Computed values

Within DFT (PBEsol), the (101̄0) facet of Sr₃AuIn₃Ge₂ (No. 189) (6.5 Å film) is found to have a WF of 3.1 eV.